DFT results

Mo₁₂CrIn₁₁O₄₈ (Cmmm, orthorhombic) by r²SCAN+U → volume per atom 11.9 Å3/atom
BiZr₃Te (P2₁/m, monoclinic) by r²SCAN → net magnetization 0.00 Bohr magnetons per atom
AgZn2AlO4 (I-42m), (101) surface by r²SCAN → E_surf 0.95 J/m2
MgIn2GeN4 (I-42m) by r²SCAN+rVV10 → net magnetization 0.00 Bohr magnetons per atom
Ta₂Ca₃O₈ (I4₁/a, tetragonal) by DD-r²SCANH with spin-orbit coupling → calculated energy gap 6.98 eV
Bi₂BaO₆ (P3̄1m, trigonal), (0001) slab by r²SCAN (remark: perhaps lowered by a distortion) → E_surf 1.48 J/m2
CsCl-type CdLu, (110) slab by r²SCAN → E_surf 1.16 J/m2
Mo₂P₃ (C2/m, monoclinic) by r²SCAN → volume per atom 15.5 Å3/atom
MoP (P-6m2), (10-11) surface by r²SCAN (remark: on the Mo side of (10−11), with the saddle 0.11 eV below the gas) → r2SCAN activation energy for NH₃ dissociation from the gas phase 0.00 eV
CdAsS₃ (C2/m, monoclinic) by r²SCAN+rVV10 → bulk modulus B0 31 GPa
scheelite-type MoSrO₄ (I4₁/a, tetragonal) by r²SCAN+rVV10 → D_calc 4.77 g/cm^3, decomposition energy (negative if stable) -247 meV per atom, cohesive energy 6.03 eV/atom [observed: density 4.662 g/cm³ (scheelite)]
BaCa(CO3)2 (P321) by r²SCAN+U, at the ground state's structure → estimated energy separation from the Ce³⁺ 5d state to the conduction band minimum 1.13 eV
N₄Te₆ (F4̄3m, cubic), spin-restricted by r²SCAN+rVV10 → volume per atom 25.5 Å3/atom
InHgAg₆ (Amm2, orthorhombic) by r²SCAN → ΔHf -0.02 eV/atom
Sc₆YLa₁₇O₃₆ (P1, triclinic), (001) slab by r²SCAN (remark: may be polar) → E_surf 1.22 J/m2
Ta₂Ti₄C₅ (C2/m, monoclinic), element: C by r²SCAN, initial state alone → site-averaged C 1s BE (initial-state approximation) 283.28 eV, range of initial-state C 1s binding energies across sites 0.16 eV
In₃Au₄Sb (Pmm2, orthorhombic) by r²SCAN → ΔHf -0.19 eV/atom
Sr2Pt7Al12 (P-6) by RPBE (remark: +0.17 eV on another face) → adsorption energy of CH₃ calculated with the RPBE functional 0.38 eV
ZnIr₁₆Hf₁₅La₈ (P4̄m2, tetragonal), spin-restricted by r²SCAN → volume per atom 22.2 Å3/atom
Pd (Im3̄m, cubic), spin-restricted by r²SCAN → ΔHf 0.05 eV/atom
pseudobrookite-type TiGa₂O₅ by HSE → calculated energy gap 4.68 eV
Pb16ZrTi7O32 (Cm) by r²SCANh → calculated band-gap energy (incl. SOC) 3.39 eV, D_calc 7.02 g/cm^3
TcIn₃₁Te₁₆Se₃₂ (Cm, monoclinic), (111̄) slab by r²SCAN+rVV10 → E_surf 0.44 J/m2
V₃O₇ (C2/c, monoclinic) by r²SCAN+U (remark: the magnetic order is undecided) → net magnetization 0.10 Bohr magnetons per atom
NbIn₁₇Se₂₇ (P1, triclinic) by r²SCAN+rVV10 → D_calc 5.94 g/cm^3, decomposition energy (negative if stable) 32 meV per atom, cohesive energy 3.44 eV/atom, DOS(EF) 0.09 per eV per atom
WMg₃O₆ (P2₁/c, monoclinic) by an optimally tuned hybrid (PBE-based) → tuned short-range Fock exchange fraction α 26.3 %, ⟨r²⟩ − ⟨r⟩² of the Wannier function used for tuning 1.07 Å²
Zn3WN4 (Pmn21) by Slack's formula on r²SCAN's elastic constants → phonon thermal conductivity at room temperature (Slack model) 4.5 W/(m K)
rock-salt YS (Fm-3m), no spin by r²SCAN → D_calc 4.76 g/cm^3, cohesive energy 5.80 eV/atom, DOS(EF) 0.448 per eV per atom [observed: YS (Fm-3m): density 4.95 g/cm³]
Na2Ti6O13 (C2/m) by the study of doping limits (r²SCAN, against HSE06's band edges) → n-type dopability limit below the conduction-band minimum (CBM) 0.27 eV, p-type pinning energy relative to the VBM 2.12 eV
Bi₂GaLa (P6/mmm, hexagonal), (303̄1) slab by RPBE (remark: on (30−31), next to La) → RPBE dissociative adsorption energy of CO₂ (adjacent fragments) -1.02 eV
MnDy₂BaO₅ (Pnma, orthorhombic) by r²SCAN+U → D_calc 7.81 g/cm^3, decomposition energy (negative if stable) -2 meV per atom
La₃Ge₅ (Fdd2, orthorhombic) by r²SCAN → elongation of the equilibrium morphology 1.01, flatness of the equilibrium crystal habit 1.113, percentage of total facet area from the dominant form in the equilibrium morphology 32 %, average surface energy of the equilibrium crystal shape 0.81 J/m2, energy of formation for a particle 5 nanometres in size -0.695 eV/atom, Wadell sphericity of the Wulff polyhedron 0.95